First-principles data

According to r2SCAN meta-GGA, Rb2CuF5 (P4/mmm) has a maximum site-projected spin moment of 1.156 μB.
At the r2SCAN meta-GGA level, Mg_Li in layered LiRhO2 (R-3m) (site fraction 1/13) shows a maximum site-projected spin moment of 0.095 μB.